formula; case; theory; remark; thermochemical threshold E_th(0 K) [eV]
gas-phase dissociative ionization e⁻ + SeMe(vinyl) → SeMe⁺ + C2H3 + 2 e⁻; -; ωB97M-V//ωB97X-D3(BJ); not checked against measurements; 11.92
dissociative ionization of gaseous TiBr3 into TiBr2 + Br⁺ + 2 e⁻ by electron impact; -; r2SCAN-D4//ωB97X-D3(BJ); not checked against measurements; 15.82
gas-phase dissociative electron attachment e⁻ + (CH2SiCl2)2 → C2H4Cl3Si2⁻ (SMILES Cl[Si]1C[Si](Cl)(Cl)C1) + Cl; parent molecule: 1,1,3,3-tetrachloro-1,3-disilacyclobutane; r2SCAN-D4//ωB97X-D3(BJ); not checked against measurements; 2.43
Br⁻ production by DEA to gas-phase C2H5Br with C2H5 as the neutral fragment; parent molecule: bromoethane; ωB97M-V//ωB97X-D3(BJ); not checked against measurements; -0.32